Calculated properties

At the r2SCAN level, GaGeS [R3̄m] shows a volume of 22.9 Å³/atom.
According to r2SCAN, Sr(HF)₂(HF₂)F [P1] has a formation energy of -2.53 eV/atom.
According to r2SCAN, the potassium tin fluoride K₂SnF₆ [P4₂/mnm] has a crystallographic density Dx of 3.02 g/cc, a signed distance to the hull of all other phases (positive above) of 17 meV atom⁻¹ and a cohesive energy of the solid of 4.11 eV/atom.
At the DD-r²SCANH with spin-orbit coupling level, the cesium zirconium oxide Cs₂ZrO₃ [Cmcm] shows a DD-r2SCANH minimum direct gap minus fundamental gap of 0.00 eV.
According to r2SCAN, SrNi₂B₂N [I4/mmm] has a volume of 11.2 Å³/atom.
At the r²SCAN+rVV10 level, zircon-type ScVO₄ shows a net magnetization of 0.00 μB per atom.
At the r2SCAN level, Ta2SeS3 [P-3m1] shows a volume of 21.2 Å³/atom.
At the HSE06 level, TlGa(BO3)2 [R-3] shows a computed minimum vertical gap between the valence and conduction bands of 4.06 eV.